{"formula": "In₂AlNAs₂(100)", "sg": "Imm2, #44", "case": "thickness t = 3.8 Å", "xc": "r²SCAN", "computed smallest direct gap [eV]": 0.987}